Simulation summary

Q: What does PBEsol give for TiAlO3 (space group Pnma)?
A: The net spin moment is 0.20 μB per atom.

Q: What does r²SCAN give for β1-potassium hexafluorouranate(IV)?
A: The heat of formation is -3.67 eV atom⁻¹.

Task: estimate the rVV10 result for trigonal Ni₂ZnBr₆ (space group P-31m) (at the lattice parameters of CdNi₂Br₆).
Answer: net spin moment 0.44 μB per atom

Q: What does PBEsol give for trigonal Ni₂Co₇ (space group P-31m)?
A: The mean density of states in a window of roughly ±0.2 eV centred on EF is 1.016 states/eV per atom, the spin polarization ratio near the Fermi energy is -70.10 %, the G_VRH is 119.4 GPa, the modulus of elasticity (Hill average) is 307.4 GPa, the C11 is 435.1 GPa and the C12 is 160.6 GPa.

Q: What does PBEsol+D3(BJ) give for spinel ZnGa2O4 (space group Fd-3m)?
A: The hole conductivity effective mass (directional harmonic mean) is 1.628 m_e.

Q: What does EAM (force field) give for gamma titanium aluminide (remark: without LO-TO splitting)?
A: The highest optical phonon frequency at Γ is 288 cm^-1.

Task: estimate the HSE06 result for trigonal In₂B₄PSb₅ (space group P3m1) (-0.75% (0001) biaxial strain).
Answer: computed band gap Eg 0.00 eV

Q: What does rigid-ion Morse (force field) give for SrBa4O5 (space group C2/m)?
A: The bulk elastic modulus is 60 GPa.